Computed values

intermetallic CaRhIn4 [Pmma], r2SCAN-relaxed structure, b < c < a | r2SCAN + Boltzmann transport with a constant mean free path (remark: this method missed its lab check) | apparent carrier density from the size of the mean Hall coefficient at 295 K 0.924 ×10²² cm⁻³ | Hall mobility at 295 K per nm of mean free path 2.31 cm²/(V s)
intermetallic SrSn4 [Cmcm], crystal structure from r2SCAN, cell edges a, c, b in order of increasing length | r2SCAN + spin-orbit coupling + Boltzmann transport with a constant mean free path (remark: the same calculation in r2SCAN missed its lab check) | apparent carrier density from the size of the mean Hall coefficient at 295 K 9.35 ×10²² cm⁻³ | Hall mobility at 295 K per nm of mean free path 0.416 cm²/(V s)
intermetallic LaHg3 [P6_3/mmc], at the r2SCAN equilibrium geometry | r2SCAN + spin-orbit coupling + Boltzmann transport with a constant mean free path (remark: the same calculation in r2SCAN missed its lab check; the mean Hall coefficient's sign depends on the scattering that is assumed) | apparent carrier density from the size of the mean Hall coefficient at 295 K 8.92 ×10²² cm⁻³ | Hall mobility at 295 K per nm of mean free path 0.425 cm²/(V s)
NiRhAs [P4/nmm], r2SCAN structure | PBEsol + Boltzmann transport with a constant mean free path (remark: the same calculation in r2SCAN missed its lab check) | apparent carrier density from the size of the mean Hall coefficient at 295 K 2.70 ×10²² cm⁻³ | Hall mobility at 295 K per nm of mean free path 0.796 cm²/(V s)
V3CAs [Cmcm], crystal structure from r2SCAN, cell edges a, c, b in order of increasing length | PBEsol + Boltzmann transport with a constant mean free path (remark: the same calculation in r2SCAN missed its lab check) | apparent carrier density from the size of the mean Hall coefficient at 295 K 4.14 ×10²² cm⁻³ | Hall mobility at 295 K per nm of mean free path 1.24 cm²/(V s)
B2 ScRu, at the r2SCAN equilibrium geometry | HSE06 + Boltzmann transport with a constant mean free path (remark: the same calculation in r2SCAN missed its lab check) | apparent carrier density from the size of the mean Hall coefficient at 295 K 9.93 ×10²² cm⁻³ | Hall mobility at 295 K per nm of mean free path 0.865 cm²/(V s)
lutetium iridium silicide (Lu2Ir3Si5) [Ibam], r2SCAN-relaxed structure, c < a < b | PBEsol + Boltzmann transport with a constant mean free path (remark: the same calculation in r2SCAN missed its lab check) | apparent carrier density from the size of the mean Hall coefficient at 295 K 1.54 ×10²² cm⁻³ | Hall mobility at 295 K per nm of mean free path 1.43 cm²/(V s)
CsCl-type RhZn, at the r2SCAN equilibrium geometry | r2SCAN + spin-orbit coupling + Boltzmann transport with a constant mean free path (remark: the same calculation in r2SCAN missed its lab check) | apparent carrier density from the size of the mean Hall coefficient at 295 K 3.79 ×10²² cm⁻³ | Hall mobility at 295 K per nm of mean free path 2.25 cm²/(V s)
CaAg2 [Imma], r2SCAN structure, axes a < b < c | LAK + Boltzmann transport with a constant mean free path (remark: the same calculation in r2SCAN missed its lab check) | apparent carrier density from the size of the mean Hall coefficient at 295 K 1.50 ×10²² cm⁻³ | Hall mobility at 295 K per nm of mean free path 2.75 cm²/(V s)
L12 Pt3Zn, at the r2SCAN equilibrium geometry | r2SCAN + Boltzmann transport with a constant mean free path (remark: this method missed its lab check) | apparent carrier density from the size of the mean Hall coefficient at 295 K 10.2 ×10²² cm⁻³ | Hall mobility at 295 K per nm of mean free path 0.918 cm²/(V s)
lanthanum aluminum germanide (LaAl2Ge2) [P-3m1], at the r2SCAN equilibrium geometry | r2SCAN + spin-orbit coupling + Boltzmann transport with a constant mean free path (remark: the same calculation in r2SCAN missed its lab check; so anisotropic that a polycrystal's value can lie far from the mean) | apparent carrier density from the size of the mean Hall coefficient at 295 K 1.09 ×10²² cm⁻³ | Hall mobility at 295 K per nm of mean free path 3.11 cm²/(V s)
C11b Ti2Pd, at the r2SCAN equilibrium geometry | r2SCAN + spin-orbit coupling + Boltzmann transport with a constant mean free path (remark: the same calculation in r2SCAN missed its lab check) | apparent carrier density from the size of the mean Hall coefficient at 295 K 19.2 ×10²² cm⁻³ | Hall mobility at 295 K per nm of mean free path 0.291 cm²/(V s)
intermetallic Pt5Al3 [Pbam], r2SCAN-relaxed structure, c < a < b | LAK + Boltzmann transport with a constant mean free path (remark: the same calculation in r2SCAN missed its lab check) | apparent carrier density from the size of the mean Hall coefficient at 295 K 1.11 ×10²² cm⁻³ | Hall mobility at 295 K per nm of mean free path 2.83 cm²/(V s)
intermetallic Ca3Au [Pnma], r2SCAN-relaxed structure, c < a < b | HSE06 + Boltzmann transport with a constant mean free path (remark: the same calculation in r2SCAN missed its lab check) | apparent carrier density from the size of the mean Hall coefficient at 295 K 7.45 ×10²² cm⁻³ | Hall mobility at 295 K per nm of mean free path 0.410 cm²/(V s)
Sc5Rh2In4 [Pbam], r2SCAN structure, axes c < a < b | HSE06 + Boltzmann transport with a constant mean free path (remark: the same calculation in r2SCAN missed its lab check; so anisotropic that a polycrystal's value can lie far from the mean) | apparent carrier density from the size of the mean Hall coefficient at 295 K 15.1 ×10²² cm⁻³ | Hall mobility at 295 K per nm of mean free path 0.185 cm²/(V s)
lithium rhodium hydride (Li4RhH5) [I4/mmm], at the r2SCAN equilibrium geometry | r2SCAN + spin-orbit coupling + Boltzmann transport with a constant mean free path (remark: the same calculation in r2SCAN missed its lab check) | apparent carrier density from the size of the mean Hall coefficient at 295 K 2.94 ×10²² cm⁻³ | Hall mobility at 295 K per nm of mean free path 1.17 cm²/(V s)
L12 Pt3Ga [Pm-3m], r2SCAN structure | r2SCAN + spin-orbit coupling + Boltzmann transport with a constant mean free path (remark: the same calculation in r2SCAN missed its lab check; the lattice has imaginary phonons at 295 K in one or more functionals) | apparent carrier density from the size of the mean Hall coefficient at 295 K 3.97 ×10²² cm⁻³ | Hall mobility at 295 K per nm of mean free path 1.17 cm²/(V s)
intermetallic LaMgCu2 [P6_3/mmc], at the r2SCAN equilibrium geometry | LAK + Boltzmann transport with a constant mean free path (remark: the same calculation in r2SCAN missed its lab check; so anisotropic that a polycrystal's value can lie far from the mean) | apparent carrier density from the size of the mean Hall coefficient at 295 K 4.29 ×10²² cm⁻³ | Hall mobility at 295 K per nm of mean free path 1.10 cm²/(V s)
In5Bi3 [I4/mcm], r2SCAN structure | r2SCAN + Boltzmann transport with a constant mean free path (remark: this method missed its lab check; without dispersion, so weakly bound layers or chains may lie too far apart; may not be converged; the bands' parts of the mean Hall coefficient nearly cancel, so unequal scattering could change even its sign) | apparent carrier density from the size of the mean Hall coefficient at 295 K 2.77 ×10²² cm⁻³ | Hall mobility at 295 K per nm of mean free path 1.19 cm²/(V s)
V3GeN [Cmcm], crystal structure from r2SCAN, cell edges a, c, b in order of increasing length | r2SCAN + spin-orbit coupling + Boltzmann transport with a constant mean free path (remark: the same calculation in r2SCAN missed its lab check; a lower, magnetic state may exist) | apparent carrier density from the size of the mean Hall coefficient at 295 K 5.23 ×10²² cm⁻³ | Hall mobility at 295 K per nm of mean free path 1.00 cm²/(V s)
intermetallic Zr2Ga [I4/mcm], at the r2SCAN equilibrium geometry | LAK + Boltzmann transport with a constant mean free path (remark: the same calculation in r2SCAN missed its lab check) | apparent carrier density from the size of the mean Hall coefficient at 295 K 4.21 ×10²² cm⁻³ | Hall mobility at 295 K per nm of mean free path 1.19 cm²/(V s)
high-temperature LaIr2Si2, at the r2SCAN equilibrium geometry | PBEsol + Boltzmann transport with a constant mean free path (remark: the same calculation in r2SCAN missed its lab check; so anisotropic that a polycrystal's value can lie far from the mean) | apparent carrier density from the size of the mean Hall coefficient at 295 K 2.52 ×10²² cm⁻³ | Hall mobility at 295 K per nm of mean free path 1.68 cm²/(V s)
calcium ruthenium phosphide (CaRu2P2) [I4/mmm], at the r2SCAN equilibrium geometry | r2SCAN + Boltzmann transport with a constant mean free path (remark: this method missed its lab check; the bands' parts of the mean Hall coefficient nearly cancel, so unequal scattering could change even its sign) | apparent carrier density from the size of the mean Hall coefficient at 295 K 17.4 ×10²² cm⁻³ | Hall mobility at 295 K per nm of mean free path 0.193 cm²/(V s)
tungsten nickel boride (W2NiB2) [Immm], r2SCAN-optimized geometry with lattice parameters a < b < c | PBEsol + Boltzmann transport with a constant mean free path (remark: the same calculation in r2SCAN missed its lab check) | apparent carrier density from the size of the mean Hall coefficient at 295 K 2.87 ×10²² cm⁻³ | Hall mobility at 295 K per nm of mean free path 1.26 cm²/(V s)